Simulation summary

MgZn2P2, (11-20) film, about 8 Å thick (on the ordered crystal's own axes), with Cu for the outermost Zn | PBEsol | E_vac − E_F: 4.90 eV